First-principles data

Calculations on a free-standing (110) film of 10 cation layers cut from zinc blende (F-43m) ZnO (indexed with a = 4.5 Å, b = 4.5 Å, c = 4.5 Å, (2×2) slab, each surface with 6 adsorbed H<sub>2</sub>O per 58 Å²) with PBEsol on r2SCAN+rVV10 geometries (remark: not checked against measurements) yield an energy with respect to bulk wurtzite (P63mc) and gas-phase H<sub>2</sub>O at 0 K of -112.7 meV per cation and a relative energy of the parent bulk structure with respect to wurtzite (P63mc) of 13.9 meV per cation.
Calculations on a free-standing (100) film of 8 cation layers cut from rock salt (Fm-3m) AlN (2×2 cell, with 2 H2O taken up on each face per 32 Å² cell) with r2SCAN+rVV10 (remark: not checked against measurements; it may have no barrier to the lower form; only metastable) yield an energy with respect to bulk wurtzite (P63mc) and gas-phase H<sub>2</sub>O at 0 K of 219.8 meV per cation and a ΔE above the lowest-energy configuration found for the same film of 15 meV per cation.